crystal & symmetry & case & theory & remark & result \\
\hline
clean (110) surface of In$_{0.5}$Ga$_{0.5}$As & - & O atom (bonded to O, and to As of the surface) of intact adsorbed O2, surface concentration Γ = 0.69 nm⁻² & HSE06 ΔSCF on r²SCAN+rVV10 geometries & its lab check passed, but had no case like this; the alloy is an ordered stand-in; a bond of the surface opens; less sure, as electrons probably drifted into a level that the hole pulls down & O 1s BE (vs. E$_{vac}$ of the adsorbate-free surface, one-point calibration to experiment) 536.59 eV \\
amorphous SiO2 with 4.1 OH per nm² & - & C atom (in a molecule with no bond to the surface; bonded to 3 H and Si; one of 6 alike) of intact adsorbed SiMe3(NHSiMe3), coverage 0.69 per nm² & r²SCAN ΔSCF on r²SCAN+rVV10 geometries & not checked against measurements; one small patch, and a learned potential made the glass; the surface is metastable, as it has a lower form & core-level C 1s binding-energy shift (relative to C bonded to 3 H and Si in gaseous SiMe3(NHSiMe3)) -0.23 eV; initial-state part of the C 1s shift (relative to C bonded to 3 H and Si in gaseous SiMe3(NHSiMe3)) 0.32 eV \\
bare Ru(0001) & - & ordered monolayer of the sulfonic acid C6H6O3S (R-SO3H → RSO3* + ½ H2, R = phenyl), 3.97 molecules per nm², 2 per cell & rev-vdW-DF2 & this kind of calculation missed its lab check; such changes were mostly too negative & coating-induced work function change -2.90 eV \\
4H-carborundum & - & aluminum–boron defect pair (AlSi–BSi), most favourable atomic arrangement for each defect charge & DFT (r2SCAN) & not checked against measurements & lowest eigenvalue of the elastic dipole tensor in charge state 0 (positive for lattice expansion) -5.3 eV; intermediate eigenvalue of the elastic dipole tensor in charge state 0 (positive for lattice expansion) -0.1 eV; largest principal value of the elastic dipole tensor in charge state 0 (positive for lattice expansion) 0.6 eV \\
aluminium antimonide (AlSb) & F$\bar{4}$3m & primary Sb recoil, 4-fold coordinated by Al, 144 atoms in the cell, 0 K, knock-on direction ≈3° from [111] and 68° from an outward bond vector, Al atom 4.6 Å ahead and 2.3 Å off that line, one run with recoil energy 13.1 eV & r²SCAN molecular dynamics & - & recoil atom kinetic energy after 7.68 fs 12.69 eV; recoil atom kinetic energy after 10.18 fs 12.45 eV; recoil atom kinetic energy after 15.28 fs 11.90 eV; recoil atom kinetic energy after 23.14 fs 11.07 eV; recoil atom kinetic energy after 34.1 fs 9.91 eV; recoil atom kinetic energy after 52.11 fs 7.18 eV \\
zinc-blende cadmium monosulfide & - & gold incorporated on the cadmium sublattice (AuCd) & hybrid DFT (HSE06) & a further charge may be stable & highest stable charge state 2 e; minimum stable charge q$_{min}$ -1 e \\
non-crystalline In–Ga–Zn oxide with [In]:[Ga]:[Zn] = 5:1:6 & - & Zn atom (bonded to 4 O; 3.30 Å from the defect) at an O vacancy (charge 0; the missing O was bonded to 2 In and 1 Ga; nearest metals In at 1.6 Å, Ga at 1.7 Å, In at 2.4 Å, Zn at 3.3 Å and In at 3.6 Å) & DFT (r2SCAN) & such values missed their lab check; a learned potential made the glass; it may ionize in a larger cell & ⁶⁷Zn NQCC (C_Q) 31.2 MHz; EFG asymmetry parameter η 0.22 \\
amorphous Ta$_{2}$O$_{5}$ film with TiN(001) top and bottom electrodes and 5.2 × 10¹⁴ cm⁻² of extra oxygen & - & N atom (bonded to 1 C at 1.39 Å, 2 Ti at 1.99 to 2.27 Å and 1 Ta at 2.21 Å; bonded to the added C; 1.4 Å outside the electrode's outer plane) at C on O's site (in the electrode's outer plane) in a stack & r²SCAN ΔSCF & atoms' shifts narrowly missed their lab check; one small model of the interface; includes a wider rearrangement of the stack; atoms move off their sites & E$_{B}$(N 1s, with defect) − E$_{B}$(N 1s, same atom without defect) 0.94 eV \\
third intermediate in the aqueous cleavage of the Si-Si bond of Si(NH2)3-SiH3 (a cluster model of silicon-rich nitride) by HF2⁻ & - & 3 further explicit waters, etchant at 1 mol/L, associative path; at this point: with the bond broken and a new group on the center & B3LYP-D4/C-PCM & - & silicon–silicon separation along the bond to the leaving group 5.142 Å \\
GaF3(01-12) with one added GaF3 unit & - & reaction GaI* + 2 F* → GaF2I(g) at the added Ga atom (originally bonded to 6 F), 2.01 nm² cell & rev-vdW-DF2//r²SCAN+rVV10 & not checked against measurements & energy to desorb the etch product 2.07 eV \\
w-aluminium nitride & - & silicon–titanium defect pair (SiAl–TiAl), charge -1, spin 3/2, about C1 symmetry, nucleus: Al with 4 N at 1.89 to 1.96 Å, 2.87 Å from the atom with the most spin & hybrid DFT (HSE06) & the isotropic part lacks core polarization & principal ²⁷Al hyperfine coupling of smallest magnitude 10.6 MHz; principal ²⁷Al hyperfine coupling of second-largest magnitude 10.9 MHz; ²⁷Al principal hyperfine constant A$_{ii}$ (largest in magnitude) 23.0 MHz \\
NH_ads + O_ads -> OH_ads + N_ads on RuAl(110) (mixed Al/Ru-terminated) & - & - & r²SCAN+rVV10//rev-vdW-DF2 & not checked against measurements; the slab's lower magnetic state isn't used & energy of reaction with all species adsorbed separately 0.56 eV \\